First-principles data

| crystal | symmetry | system | method | remark | result |
|---|---|---|---|---|---|
| cubic Sc₂O₃ | Ia3̄, No. 206 | point defect Cu_Sc, on the 8a site with 6 O neighbours at a mean 2.12 Å | DFT-HSE06 | less sure for a partly filled d or f shell; a charge may not be stable; the carriers may be the host's own; the host's gap may be too narrow; this method missed its lab check | transition level above valence band (+2/+1) 0.25 eV; transition level below conduction band (+2/+1) 5.46 eV |
| hexagonal CdS | - | point defect Cᵢ | r²SCAN+rVV10 with HSE06 band edges | a lower state may be missing | transition level above valence band (+1/0) 1.41 eV; transition level below conduction band (+1/0) 0.82 eV |
| monoclinic ZrO2 | P21/c | interstitial Co | G₀W₀@r²SCAN + r²SCAN relaxation energies | a lower state may be missing; less sure for a partly filled d or f shell; the host's gap may be too narrow; not converged with the cell's size; not checked against measurements | transition level above valence band (0/-1) 4.44 eV |
| α-Ga₂O₃ | - | point defect Cl_O | r²SCAN with HSE06 band edges + a hydrogenic model with r²SCAN's band mass | the host's gap may be too narrow; this method missed its lab check | transition level above valence band (+1/0) 4.62 eV; transition level below conduction band (+1/0) 0.02 eV |
| Mo-site Sb in free-standing 2H-MoTe₂ single layer | - | - | r²SCAN+rVV10 with spin–orbit coupling | such values missed their lab check | transition level above valence band (0/-1) 0.61 eV; transition level below conduction band (0/-1) 0.43 eV; transition level relative to the vacuum level (0/-1) -4.34 eV; transition level above valence band (-1/-2) 1.41 eV; transition level below conduction band (-1/-2) -0.37 eV; transition level relative to the vacuum level (-1/-2) -3.53 eV |
| FeSi-type RuSi | - | point defect Taᵢ | r²SCAN with HSE06 band edges | an unsure finite-size correction; not converged with the cell's size; a lower state may be missing; spin-orbit coupling matters here, and is left out; less sure for a partly filled d or f shell; the guest may have taken a host atom's site; this method missed its lab check | transition level above valence band (+3/+1) 0.39 eV; transition level below conduction band (+3/+1) 0.35 eV |
| cubic Y₂O₃ | - | point defect Cl_O, in its lowest form at each charge | DFT-r2SCAN | not checked against measurements | transition level above valence band (+1/0) 4.10 eV; pressure coefficient of the transition level's height above the valence band (+1/0) 13 meV/GPa; pressure coefficient of the transition level's depth below the conduction band (+1/0) 14 meV/GPa |
| monoclinic HfO₂ | - | point defect Pd_Hf, net spin 0 μB at charge -2 and 1 μB at charge -3 | DD-r²SCAN | - | transition level above valence band (-2/-3) 4.73 eV; transition level below conduction band (-2/-3) 1.85 eV |